clean monoclinic ZrO2(-111) surface, surface Zr atom (bonded to 7 O, and to O of the adsorbate; 1.4 Å below the adsorbate-free surface's top heavy atom) beside reacted SiMe3(OMe) (split into C3H9Si (on O) and CH3O (on Zr)), at a coverage of 0.75/nm² by HSE06 ΔSCF on r2SCAN+rVV10 geometries (remark: its lab check passed, but had no case like this; other products may be lower; less sure for a transition metal in a compound) → Zr 3d5/2 core-level shift with respect to the substrate line -0.31 eV